First-principles data

DFT (LDA) predicts that monoclinic Au3CuIn4 in #10 has an electronic DOS in a window of about ±0.2 eV centered on the Fermi energy of 0.426 states/eV per atom.
DFT (PBEsol) gives a two-dimensional structure of S2V (in-plane uniaxial ε = +3%, ⊥ shortest lattice translation, other dimensions kept constant) (remark: doubtful) an electronic DOS in a window of about ±0.2 eV centered on the Fermi energy of 0.417 states/eV per atom.
DFT (PBE) gives δ′-NTi2 (under biaxial strain of -2% in the (100) plane) an electronic DOS in a window of about ±0.2 eV centered on the Fermi energy of 0.440 states/eV per atom.
DFT (PBEsol) predicts that η-AuSn4 in #68 (remark: doubtful) has an electronic DOS in a window of about ±0.2 eV centered on the Fermi energy of 0.440 states/eV per atom.
DFT (PBEsol) gives α-BMo (uniaxial strain ∥ [100]: +2%) an electronic DOS in a window of about ±0.2 eV centered on the Fermi energy of 0.342 states/eV per atom, a ΔE vs. the undeformed cell of 5.712 meV per atom and a uniaxial stress (+ tensile, − compressive) of 8.829 GPa.
DFT (PBE) predicts that Sc3BTl in Pm-3m has an electronic DOS in a window of about ±0.2 eV centered on the Fermi energy of 0.902 states/eV per atom.
DFT (PBEsol) predicts that cubic NdO2 in #225 (under 4 GPa) has an electronic DOS in a window of about ±0.2 eV centered on the Fermi energy of 2.924 states/eV per atom, an average band velocity magnitude at EF of 0.374 10⁵ m/s, a spin polarization near EF of 100 % and a highest spin magnetic moment among all atomic sites of 2.251 μ_B.
WC gives a two-dimensional structure of Te2Ti an electronic DOS in a window of about ±0.2 eV centered on the Fermi energy of 0.475 states/eV per atom.
DFT (PBEsol) predicts that hexagonal HfNi6Zr in #187 has an electronic DOS in a window of about ±0.2 eV centered on the Fermi energy of 0.273 states/eV per atom.
DFT (LDA) gives rhombohedral CNNbTi in #160 (shear strain of +1.12% between the [1-100] and [0001] directions) an electronic DOS in a window of about ±0.2 eV centered on the Fermi energy of 0.333 states/eV per atom, a ΔE vs. the undeformed cell of 0.890 meV per atom and a shear stress of 2.532 GPa.
DFT (PBE) predicts that trigonal AlC2V in #156 has an electronic DOS in a window of about ±0.2 eV centered on the Fermi energy of 0.212 states/eV per atom.
revPBE+D3(BJ) predicts that orthorhombic BrCaSb in #69 has an electronic DOS in a window of about ±0.2 eV centered on the Fermi energy of 0.182 states/eV per atom.